First-principles data

Task: estimate the r2SCAN+rVV10 shifted to the HSE06 gap result for B2Cs2S7 in C2/c.
Answer: E_onset (direct absorption, α = 1/μm) 3.98 eV, calculated optical absorption onset relative to E_g 0.11 eV, E_onset (direct absorption, α = 10/μm) 4.56 eV, direct absorption coefficient at 589 nm 0.00 per μm and theoretical maximum power conversion efficiency of a 0.5 μm thick solar cell from direct absorption 0.0 %